Compound & Case & Method & Remark & Bulk energy difference ΔE, parent phase minus monoclinic (P21/c) phase [meV per cation] \\
\hline
freestanding (101)-oriented tetragonal HfO2 (P42/nmc) thin film with a thickness of 5 cation layers & indexed on a 3.6 × 3.6 × 5.2 Å cell, 1×2 cell, bare & r²SCAN on r²SCAN+rVV10 geometries & not checked against measurements & 147.5 \\